DFT results

We ran DFT (PBEsol) on a neutral Sn antisite on the Pd site (site 2 of 3) in orthorhombic Pd₅CuSn₂ (space group Pbam, No. 55) (32-site supercell) and found that its near-Fermi-level density of states (DOS, window half-width ≈ 0.4 eV) is 0.413 states/eV per atom.

We ran AM05 on a neutral missing Rb atom in rhombohedral RbAgF₂ (space group R3̄m, No. 166) (28-site supercell) and found that its cell spin magnetic moment is 1 Bohr magnetons and its maximum atom-resolved spin moment is 0.100 Bohr magnetons.

When the (112̄0) facet of rhombohedral ordered Ga₁.₅Al₀.₅NP (space group R3m, No. 160) (t_film = 8.8 Å) is calculated with DFT (LDA), the ionization energy is 5.24 eV.

We ran DFT (r2SCAN) on Be replacing Mg (2-fold site) in monoclinic magnesium heptaboride (space group C2/m, No. 12) (site fraction 1/8) and found that its ΔE_sub is 1.50 eV.

We ran TASK on a neutral missing P atom (site 5 of 6) in rhombohedral Al₇P₆As (space group R3m, No. 160) (56-site supercell) and found that its maximum atom-resolved spin moment is 0.088 Bohr magnetons.

When a neutral Ga interstitial in defect stannite ZnGa2Se4 (space group I-42m) (35-atom cell, from the pure elements) is calculated with DFT (r2SCAN), the formation enthalpy is 2.81 eV.

When the (010) facet of orthorhombic RuNi₄ (space group Immm, No. 71) (t_film = 5.3 Å) is calculated with DFT (PBEsol), the E_vac − EF is 5.04 eV.

When Ru2PtCuAl2 (space group Cmmm) is calculated with DFT (PBEsol), the near-Fermi-level density of states (DOS, window half-width ≈ 0.4 eV) is 0.807 states/eV per atom.

We ran PET-OMat-S (machine-learned potential) on a neutral missing Hg atom in tetragonal ordered Cd₀.₅Hg₀.₂₅Zn₀.₂₅S (space group I4̄, No. 82) (32-atom cell, chemical potentials of the pure elements) and found that its formation enthalpy is 2.73 eV.

We ran DFT (r2SCAN) on tetragonal Ru₂PtGa₃ (space group P4/mmm, No. 123) and found that its near-Fermi-level density of states (DOS, window half-width ≈ 0.2 eV) is 0.377 states/eV per atom.

When Ti replacing Nb (site 2 of 2) in trigonal Zr₃Nb₂MoN₆ (space group P3m1, No. 156) (site fraction 1/8) is calculated with DFT (r2SCAN), the near-Fermi-level density of states (DOS, window half-width ≈ 0.4 eV) is 0.395 states/eV per atom.

We ran DFT (PBEsol) on the (100) facet of tetragonal Ti₂Al₃ (space group I4/mmm, No. 139) (t_film = 8.3 Å) and found that its near-Fermi-level density of states (DOS, window half-width ≈ 0.2 eV) is 0.824 states/eV per atom.

We ran r2SCAN+D3(BJ) on monoclinic TaW₃S₇Se (space group Pm, No. 6) and found that its a is 5.589 Å, its b-axis lattice constant is 3.226 Å and its c is 12.37 Å.

When a neutral missing Hg atom in tetragonal Sn₂HgS₃ (space group I4/mmm, No. 139) (30-site supercell) is calculated with MS1, the near-Fermi-level density of states (DOS, window half-width ≈ 0.4 eV) is 0.239 states/eV per atom.

When tetragonal Sc₂AgGa₂ (space group P4/mbm, No. 127) is calculated with vdW-DF3-opt2 (remark: doubtful: it includes the strain energy of another functional's geometry), the formation enthalpy is -0.55 eV/atom.

When hexagonal ScTiIr (space group P6̄2m, No. 189) is calculated with DFT (LDA) (remark: doubtful: it includes the strain energy of another functional's geometry), the formation enthalpy is -0.71 eV/atom.

We ran DFT (r2SCAN) on the (010) facet of monoclinic La₂NSeF (space group C2/m, No. 12) (t_film = 8.1 Å) and found that its electron affinity (EA) is 1.84 eV.

We ran DFT (PBEsol) on the (101) facet of tetragonal BaMn₂Ge₂ (space group I4/mmm, No. 139) (t_film = 3.8 Å) and found that its near-Fermi-level density of states (DOS, window half-width ≈ 0.2 eV) is 0.742 states/eV per atom, its spin polarisation near the Fermi level is 27.02 % and its maximum atom-resolved spin moment is 3.060 Bohr magnetons.

When cubic ordered W₀.₂₅Mo₀.₇₅ (space group Fm3̄m, No. 225) is calculated with PBEsol+DMFT, the maximum dynamically screened moment of a d shell in the paramagnetic state is 0.074 Bohr magnetons and the max. d-shell μ_inst is 1.744 Bohr magnetons.

When a neutral Ni antisite on the Pt site (next to 7 Al and 1 Ni) in orthorhombic Pt₃NiCuAl₇ (space group Amm2, No. 38) (24-atom cell, chemical potentials of the pure elements) is calculated with MACE-MPA-0 (machine-learned potential), the formation enthalpy is 1.31 eV.

When the (110) facet of tetragonal TaPd₂Zn (space group P4/mmm, No. 123) (t_film = 8.0 Å) is calculated with r2SCAN+SOC (remark: doubtful: it includes the strain energy of another functional's geometry), the surface energy σ is 2.08 J/m^2.

We ran DFT (LDA) on tetragonal CaTi₂Ga₄ (space group I4/mmm, No. 139) (remark: doubtful: it includes the strain energy of another functional's geometry) and found that its formation enthalpy is -0.50 eV/atom.

When a neutral C antisite on the N site in cubic Ti₄C₃N (space group Pm3̄m, No. 221) (32-site supercell) is calculated with DFT (PBEsol), the near-Fermi-level density of states (DOS, window half-width ≈ 0.4 eV) is 0.227 states/eV per atom.

When the (101) facet of tetragonal MgSc₃Au₂ (space group P4/mmm, No. 123) (t_film = 13.0 Å) is calculated with DFT (LDA), the near-Fermi-level density of states (DOS, window half-width ≈ 0.2 eV) is 1.098 states/eV per atom.

When rhombohedral CaLaAsSe (space group R3m, No. 160) is calculated with optB88-vdW, the directionally averaged hole effective mass (harmonic mean) is 0.571 mₑ.

When orthorhombic ordered Mg₀.₇₅Hg₀.₂₅S (space group Pmn2₁, No. 31) is calculated with hybrid DFT (HSE06), the calculated largest energy gap near the Fermi level is 3.241 eV and the calculated HOMO-LUMO gap is 3.241 eV.

We ran DFT (PBEsol) on the (100) facet of tetragonal Ba₃LaO₄ (space group I4/mmm, No. 139) (t_film = 10.7 Å) and found that its E_vac − EF is 2.23 eV.

When a neutral Te vacancy (site 1 of 2) in Pb3SSeTe (space group P3m1) (36-atom cell, from the pure elements) is calculated with DFT (LDA) (remark: doubtful: it includes the strain energy of another functional's geometry), the formation enthalpy is 2.27 eV.

We ran MACE-MPA-0+D3(BJ) (machine-learned potential) on orthorhombic Mg₂CdS₂Se (space group Cmc2₁, No. 36) and found that its lowest Γ-point phonon frequency excluding acoustic modes (imaginary reported as negative) is 44.90 1/cm.

When Pb replacing Pd (site 3 of 4) in triclinic Pd₂BiO₄ (space group P1̄, No. 2) (site fraction 1/8) is calculated with PET-MAD-S 1.6 (machine-learned potential), the ΔE_sub is -0.43 eV.

We ran DFT (PBEsol) on a neutral missing H atom (site 4 of 4) in monoclinic ZnN₂H₄Te (space group P2₁, No. 4) (32-atom cell, chemical potentials of the pure elements) and found that its formation enthalpy is 1.90 eV.

When Heusler Co2MnGa (space group Fm-3m) is calculated with PBEsol+DMFT, the maximum dynamically screened moment of a d shell in the paramagnetic state is 3.241 Bohr magnetons and the max. d-shell μ_inst is 3.463 Bohr magnetons.